Computed values

- Ir (Fm-3m), [010]-oriented step edge on the (100) face, no reconstruction, monolayer-high, from the (401) vicinal surface with 7.7 Å wide terraces: RPBE on rescaled PBEsol geometries (remark: such dipoles came out smaller than the few measured ones) step dipole moment per period (positive if it lowers the work function) 0.274 D
- Ru (P6₃/mmc), [1-210] step (for a miscut toward (10-10)) on the (10-11) surface, (20-21) vicinal slab, no reconstruction, step height 1 layer, terrace width 8.5 Å, short first interlayer spacing on the terrace, second-lowest-energy step-edge termination (PBEsol), minimum coordination number 6 at Ru: RPBE on rescaled PBEsol geometries (remark: such dipoles came out smaller than the few measured ones) step dipole moment per period (positive if it lowers the work function) 0.277 D
- Cu (Fm-3m), [010]-oriented step edge on the (100) face, no reconstruction, monolayer-high, from the (501) vicinal surface with 8.9 Å wide terraces: r2SCAN+rVV10 on rescaled PBEsol geometries (remark: such dipoles came out smaller than the few measured ones) step dipole moment per period (positive if it lowers the work function) 0.114 D
- tungsten silicide WSi₂, [1-10]-oriented step edge on the (110) face, C11b structure, unreconstructed, one layer high, from the vicinal (3 3 -2) surface with terraces 11.7 Å wide, second lowest-energy edge termination in PBEsol at midway chemical potentials, whose least coordinated atom is Si with 5 neighbours, stoichiometric: RPBE on rescaled PBEsol geometries (remark: such dipoles came out smaller than the few measured ones) step dipole moment per period (positive if it lowers the work function) -0.248 D
- NiAl intermetallic (Pm-3m), [001]-oriented step edge on the (110) face, stepped (430) surface, terraces 14.2 Å across, non-reconstructed one-layer step, edge termination of second-lowest PBEsol formation energy with chemical potentials halfway between their limits, most undercoordinated atom Ni (8 neighbors), depleted in Al by 0.5 atoms per repeat length relative to bulk and terraces: RPBE on rescaled PBEsol geometries (remark: such dipoles came out smaller than the few measured ones) step dipole moment per period (positive if it lowers the work function) 0.132 D
- RuAl intermetallic (Pm-3m), [001]-oriented step edge on the (110) face, single-height step on vicinal (210) with 6.3 Å wide terraces, no reconstruction, PBEsol lowest-energy edge at midpoint chemical potentials, minimum coordination number 8 at Al, 0.5 extra Al atoms per repeat unit with respect to the bulk and terraces: LDA on rescaled PBEsol geometries (remark: such dipoles came out smaller than the few measured ones) step dipole moment per period (positive if it lowers the work function) 0.246 D
- cobalt silicide CoSi₂, A-type step on the (111) surface, cubic fluorite, unreconstructed, terrace termination: full Si-Co-Si layer, step height: one layer, vicinal plane: (223), terrace width: 15.2 Å, edge: second lowest in PBEsol energy at midpoint μ, least coordinated edge atom: Si (CN 5), edge composition: stoichiometric: PBEsol (remark: such dipoles came out smaller than the few measured ones) step dipole moment per period (positive if it lowers the work function) 0.277 D
- TiN (Fm-3m), step along [010] on the (100) surface, unreconstructed, one layer high, from the vicinal (301) surface with terraces 6.3 Å wide: r2SCAN+rVV10 on rescaled PBEsol geometries (remark: rough, as it depends on the slab's thickness; such dipoles came out smaller than the few measured ones) step dipole moment per period (positive if it lowers the work function) -0.023 D